Simulation summary

Formula & Symmetry & System & Method & Total magnetic moment difference (cell with one vacancy minus perfect cell) [μ_B] \\
\hline
Cu2Cd2Zn2GeS7 & No. 44 & neutral Cd vacancy defect (Vac_Cd) & DFT (r2SCAN) & 0.79 \\
Ba5Sb2O2 & No. 123 & neutral Ba vacancy defect (Vac_Ba) & r2SCAN+rVV10 & 0.00 \\
La4Sc4PS10Cl & No. 1 & neutral Sc vacancy defect (Vac_Sc) & DFT (r2SCAN) & 1 \\
Lu4HfGe3O14 & No. 166 & neutral O vacancy defect (Vac_O) & DFT (r2SCAN) & 0.00 \\
Sc19Ti13N32 & No. 155 & neutral N vacancy defect (Vac_N) & DFT (r2SCAN) & 0.00 \\
La4Ti3O12 & No. 148 & neutral O vacancy defect (Vac_O) & DFT (r2SCAN) & 0.00 \\
vanadium(II) phosphate & No. 64 & neutral vanadium vacancy defect (Va_V) & r2SCAN+U & 2.44 \\
Li4Mg2Mn2Sc3AlO12 & No. 5 & neutral O vacancy defect (Vac_O) & r2SCAN+U & 0.00 \\
K6CdAs2Se & No. 166 & neutral Se vacancy defect (Vac_Se) & r2SCAN+rVV10 & 0.00 \\
LiMgTaO4 & No. 91 & neutral Ta vacancy defect (Vac_Ta) & DFT (r2SCAN) & 1 \\
Sr2TaN3 & No. 15 & neutral N vacancy defect (Vac_N) & DFT (r2SCAN) & 1 \\
Fe3Pd13 & No. 38 & neutral Fe vacancy defect (Vac_Fe) & DFT (r2SCAN) & -3.4 \\